Compound	System	Theory	Remark	Result
amorphous HfO2 with 6.7 OH per nm²	ZrCl4 adsorbed on a full inhibitor layer of (dimethylamino)trimethylsilane (bound by SiMe3(NMe2) + H* → SiC3H9* + C2H7N; 2.5 per nm²), less one molecule per cell,, 1.19 nm² cell	ωB97M-V//r2SCAN+rVV10	not checked against measurements; one patch of a glass that a learned potential made	molecular adsorption energy (negative if bound) -2.44 eV
pristine Cu(100)	tricarbonyl(trimethylenemethane)ruthenium adsorbed on a full inhibitor layer of aniline (bound by aniline → C6H6N* + ½ H2; 3.9 per nm²), less one molecule per cell,, A = 1.01 nm² per cell	transition-state theory on rev-vdW-DF2//r2SCAN+rVV10	not checked against measurements; with estimated vibrations	log10 of the rate constant of molecular desorption in s⁻¹ (150 °C) 12.0
pristine Ru(0001)	reaction [C5H14NSi]* + Cu(hfac)2 → hfac* + [C5H14NSi]Cu(hfac)* (Cu(hfac)2 = bis(hexafluoroacetylacetonato)copper) at a full inhibitor layer of (dimethylamino)trimethylsilane (bound by SiMe3(NMe2) → SiC5H14N* + ½ H2; 1.9 per nm²), A = 1.57 nm² per cell	rev-vdW-DF2//r2SCAN+rVV10	not checked against measurements; from a constrained structure, not a true saddle	transition-state energy (relative to the separated reactants) -0.09 eV
H-covered Si₀.₅Ge₀.₅(100)-(2×1) in which both atoms of every dimer carry one H each	reaction PH2(tBu) → PH2* + tBu* (opening one of the surface's Si-Ge bonds; PH2(tBu) = (tert-butyl)phosphine), A = 1.22 nm² per cell	optB88-vdW//r2SCAN+rVV10	not checked against measurements; one random arrangement of the alloy	reaction energy (from the separated reactants to the adsorbed products, with the surface annealed) -0.33 eV
clean TiN(100)	reaction Y(MeCp)3 → C18H20Y* + H* (by C-H scission, on the surface's metal atoms; Y(MeCp)3 = tris(methylcyclopentadienyl)yttrium) at a full inhibitor layer of aniline (bound by aniline → C6H6N* + ½ H2; 4.5 per nm²), less one molecule per cell,, 1.78 nm² supercell, gas pressure 10 Pa	transition-state theory on rev-vdW-DF2//r2SCAN+rVV10	not checked against measurements; a higher saddle may lie on the way; no saddle was found; the products lie above the transition state; with estimated vibrations	log10 of the reaction probability per collision (250 °C) -15.4
bare Co(0001)	reaction [C2H5O]* + HfCl4 → Cl* + [C2H5O]HfCl3 at a full inhibitor layer of ethanol (bound by EtOH → C2H5O* + ½ H2; 5.4 per nm²), less one molecule per cell,, 1.47 nm² cell, gas at 10 Pa	transition-state theory on r2SCAN+rVV10	not checked against measurements; from a constrained structure, not a true saddle; the reference layer relaxed to a lower form; the top may be a constrained point on the way into the layer; with estimated vibrations	Arrhenius activation energy of the reaction from the adsorbed state (250 °C) 0.29 eV; log10 of the prefactor of the reaction from the adsorbed state in s⁻¹ (250 °C) 12.4; log10 of the rate constant of the reaction from the adsorbed state in s⁻¹ (250 °C) 9.7; log10 of the reaction probability per collision (250 °C) -4.4
wurtzite-phase ZnO(0001) hydroxylated to a coverage of 5.6 bridge-bonded OH per nm²	bis(ethylcyclopentadienyl)ruthenium adsorbed on a full inhibitor layer of aniline (bound by aniline + OH* → C6H6N* + H2O; 4.9 per nm²), less one molecule per cell,, A = 1.44 nm² per cell	rev-vdW-DF2//r2SCAN+rVV10	not checked against measurements; the polar slab has an unscreened field	molecular adsorption energy (negative if bound) -0.59 eV
amorphous SiO2 with 4.1 OH per nm²	reaction [C8H17O3P]H* + Hf(NMe2)4 → [C8H17O3P]Hf(NMe2)3* + HNMe2 (Hf(NMe2)4 = tetrakis(dimethylamido)hafnium) at a full inhibitor layer of octylphosphonic acid (bound by OctPO3H2 + OH* → PC8H18O3* + H2O; 4.1 per nm²), less one molecule per cell,, 1.45 nm² cell, gas at 10 Pa	transition-state theory on r2SCAN+rVV10	not checked against measurements; a higher saddle may lie on the way; an unconfirmed saddle; one patch of a glass that a learned potential made; the reference layer relaxed to a lower form; the separated products may be too high; the slab has a lower form; with estimated vibrations	log10 of the net rate per site in s⁻¹, ignoring competing reactions (150 °C) 2.0; log10 of the net rate per site in s⁻¹, ignoring competing reactions (250 °C) 1.0; log10 of the net rate per site in s⁻¹, ignoring competing reactions (350 °C) 0.4
pristine W(110)	reaction [C6H5O3P]H* + MoCl5 → [C6H5O3P]MoCl4* + HCl at a full inhibitor layer of phenylphosphonic acid (bound by PhPO3H2 → PC6H6O3* + ½ H2; 2.0 per nm²), 1.48 nm² supercell, gas pressure 10 Pa	transition-state theory on rev-vdW-DF2//r2SCAN+rVV10	not checked against measurements; with estimated vibrations	log10 of the reverse rate constant in s⁻¹ (400 °C) 12.0; log10 of the reaction probability per collision (400 °C) 0.0
H/Ge(100)-(2×1) at one H per dimer atom	reaction Ge-H* + MoF6 → Ge-MoF5* + HF, 1.28 nm² supercell, gas pressure 10 Pa	transition-state theory on r2SCAN+rVV10	this method missed its lab check on sticking probabilities; an electron probably moves on adsorption; the path was followed in a higher electronic state; with estimated vibrations	log10 of the prefactor of the reaction from the adsorbed state in s⁻¹ (250 °C) 11.0; log10 of the rate constant of the reaction from the adsorbed state in s⁻¹ (250 °C) -3.1
bare Mo(110) versus hydroxylated rutile SnO2(110), with 4.7 terminal OH and 4.7 bridging OH per nm²	initial uptake of Mo(CO)6 with no inhibitor, precursor partial pressure 10 Pa	transition-state theory on optB88-vdW//r2SCAN+rVV10 (no better than guessing on published processes)	r2SCAN+rVV10 missed its lab check on sticking probabilities; first steps on ideal surfaces, not a film's selectivity; this approach missed its lab check on selectivity; uptake on Mo(110) may be too high	log10 of the uptake rate on Mo(110) over that on SnO2 (150 °C) 12.4; log10 of the uptake rate on Mo(110) over that on SnO2 (250 °C) 10.7; log10 of the uptake rate on Mo(110) over that on SnO2 (350 °C) 9.6
amorphous Si₃N₄ with 4.3 NH₂ and 4.3 NH per 100 Å² of surface	reaction N-H* + Hf(NMe2)4 → N-Hf(NMe2)3* + HNMe2 (Hf(NMe2)4 = tetrakis(dimethylamido)hafnium) at a full inhibitor layer of phenol (bound by phenol → C6H5O* + H*; 1.7 per nm²), A = 1.16 nm² per cell	HSE06-D3(BJ)//r2SCAN+rVV10	not checked against measurements; its edge-sharing tetrahedra may be unusually reactive; one patch of a glass that a learned potential made; the slab has a lower form	transition-state energy (relative to the separated reactants) -0.32 eV; activation barrier (from the adsorbed state) 0.92 eV; shift of the transition-state energy by the inhibitor (inhibited less uninhibited surface, each at its best site) 0.60 eV; reaction energy (from the separated reactants to the adsorbed products) -0.88 eV; reaction energy (from the separated reactants to the separated products) -1.08 eV
clean TiC(100)	reaction [C4H9S]* + Hf(NMe2)4 → NMe2* + [C4H9S]Hf(NMe2)3 (Hf(NMe2)4 = tetrakis(dimethylamido)hafnium) at a full inhibitor layer of butanethiol (bound by BuSH → C4H9S* + H*; 2.5 per nm²), less one molecule per cell,, 1.21 nm² supercell, gas pressure 10 Pa	transition-state theory on rev-vdW-DF2//r2SCAN+rVV10	not checked against measurements; crowded by its periodic images; from a constrained structure, not a true saddle; with estimated vibrations	Arrhenius activation energy of the reaction from the adsorbed state (250 °C) 1.47 eV; log10 of the rate constant of the reaction from the adsorbed state in s⁻¹ (250 °C) -1.0
amorphous RuO₂ film on Ru(0001) bearing 3.8 OH/nm² (model of the native oxide on Ru)	reaction C4H12NOSi* + H2 → C4H13NOSi + H* at a full inhibitor layer of bis(dimethylamino)dimethylsilane (bound by SiMe2(NMe2)2 + H* → SiC4H12N* + C2H7N; 1.9 per nm²), A = 1.57 nm² per cell	optB88-vdW//r2SCAN+rVV10	r2SCAN+rVV10 missed its lab check on layers' densities and losses; its electronic state is in doubt; one patch of a glass that a learned potential made; the reference surface relaxed to a lower form; the surface rearranged as it relaxed	activation barrier (from the adsorbed state) 0.29 eV; transition-state energy (relative to the separated reactants) 0.21 eV; reaction energy (from the separated reactants to the adsorbed products) -0.51 eV; reaction energy (from the separated reactants to the separated products) 1.12 eV; desorption energy of the gaseous product 1.64 eV
a-Al₂O₃ (7.2 OH/nm²) bearing O-Ru(EtCp)* formed by O-H* + Ru(EtCp)(dmpd) → O-Ru(EtCp)* + Hdmpd	H2 adsorbed, A = 1.11 nm² per cell	HSE06-D3(BJ)//r2SCAN+rVV10	not checked against measurements; a bond of the adsorbed molecule is much longer than in the gas; one patch of a glass that a learned potential made; the slab has a lower form	molecular adsorption energy (negative if bound) -0.19 eV
pristine Rh(111)	MoCl5 adsorbed on a full inhibitor layer of butanethiol (bound by BuSH → C4H9S* + ½ H2; 7.0 per nm²), 0.99 nm² supercell, gas pressure 10 Pa	transition-state theory on r2SCAN+rVV10	not checked against measurements; r2SCAN+rVV10's magnetism here may be an artefact; the adsorbed precursor is ionized, so this holds only at about one per cell; with estimated vibrations	log10 of the equilibrium fractional coverage by the intact molecule, ignoring reactions (400 °C) -5.4